First-principles data

Compound & Case & Method & Remark & Result \\
\hline
(101) surface of α-cristobalite SiO2 with 4.9 F/nm² & ligand transfer F* + B(OCH3)3 → OCH3* + BF(OCH3)2, which hands OCH3 to a top Si atom (originally bonded to 3 O and 1 F), lateral cell area of 1.63 nm² & r²SCAN+rVV10 & this method missed its lab check on barriers & activation barrier (from the adsorbed state) 0.77 eV; transition-state energy (relative to the separated reactants) 0.35 eV; reverse barrier (from the adsorbed products) 0.68 eV; overall barrier (largest rise from any state to a later one, desorption included) 0.77 eV \\
otherwise Cl-saturated Ge(001)(2×1) & reaction NH3(g) → NH2* + H* (dissociative adsorption) at the two atoms of one dimer (bare Ge and bare Ge), 2.56 nm² slab cell & rev-vdW-DF2//r²SCAN+rVV10 & r2SCAN+rVV10 missed its lab check on barriers & activation barrier (from the adsorbed state) 1.81 eV; transition-state energy (relative to the separated reactants) 0.12 eV; reverse barrier 0.97 eV \\
GaN(0001) with θ(OH) = 0.75 and θ(H2O) = 0.25 per top-layer Ga atom & reaction O-H* + SiH3(NiPr2) → O-SiH3* + HNiPr2 (first ligand exchange), 1.05 nm² slab cell & ωB97M-V//r²SCAN+rVV10 & r2SCAN+rVV10 missed its lab check on barriers; other bonds change too; the polar slab has an unscreened field & activation barrier (largest rise from a minimum to a saddle) 0.30 eV; transition-state energy (relative to the separated reactants) -0.32 eV; reverse barrier (from the adsorbed products) 0.77 eV; overall barrier (largest rise from any state to a later one, desorption included) 0.51 eV \\
β-Si3N4(0001) with 6.0 NH2 and 6.0 NH per nm² & etch step (*N)2(*NH)Si(CF3) + HF(g) → (*N)2(*NH)SiF + CHF3(g) (HF replacing CF3), 1.50 nm² cell & HSE06-D3(BJ)//r²SCAN+rVV10 & r2SCAN+rVV10 missed its lab check on barriers; a higher saddle may lie on the way; a lower path may exist & activation barrier (from the adsorbed state) 2.75 eV; transition-state energy (relative to the separated reactants) 2.11 eV; reverse barrier (from the adsorbed products) 4.16 eV \\
Si(111) whose top-layer Si atoms each carry one H & etch step Cl2(g) → Cl (on a further Si) + Cl (on its neighbour Si), with the surface's Si-Si and Si-Si parted, and Si-H formed (the first reaction of Cl2 near the Si-Si back bond of (*Si)3SiH), lateral cell area of 1.15 nm² & r²SCAN+rVV10 & this method missed its lab check on barriers; another bond may react more easily & activation barrier (from the adsorbed state) 0.56 eV; transition-state energy (relative to the separated reactants) 0.33 eV; reverse barrier 1.37 eV; overall barrier (largest rise from any state to a later one) 0.56 eV \\
hydroxylated HfO2(001) of the monoclinic phase, with 7.6 bridging OH groups per nm² & reaction O-H* + (O)2Zr(NMe2)2* → (O)3Zr(NMe2)* + HNMe2 (later ligand exchange; following O-H* + Zr(NMe2)4 → O-Zr(NMe2)3* + HNMe2 and then O-H* + O-Zr(NMe2)3* → (O)2Zr(NMe2)2* + HNMe2; the grafted Zr is bonded to three O of the surface), periodic cell with a 1.06 nm² cross section & r²SCAN+rVV10 & this method missed its lab check on barriers; may be largely strain & activation barrier 0.81 eV; reverse barrier (from the adsorbed products) 1.14 eV; overall barrier (largest rise from any state to a later one, desorption included) 1.20 eV \\
clean AlN(10-10) & reaction Al(CH3)3(g) → Al(CH3)2* + CH3* (dissociative adsorption; Al(CH3)2 goes to the N atom and CH3 to the Al atom) at two top atoms that face each other across a trough (bare Al and bare N), 1.23 nm² cell & RPBE//r²SCAN+rVV10 & r2SCAN+rVV10 missed its lab check on barriers; the saddle may be that of another motion & activation barrier (from the adsorbed state) 0.46 eV; transition-state energy (relative to the separated reactants) -1.23 eV; reverse barrier 0.78 eV \\
diamond(111) with every top-layer C capped by a single H & etch step (*C)3CH + Cl(g) → (*C)3C• + HCl(g) (Cl• taking H), lateral cell area of 0.88 nm² & rev-vdW-DF2//r²SCAN+rVV10 & r2SCAN+rVV10 missed its lab check on barriers; no saddle was found; semilocal DFT tends to lower or remove radicals' barriers; the gas has taken charge in one state, which semilocal DFT tends to put too low & activation barrier (from the adsorbed state) 1.16 eV \\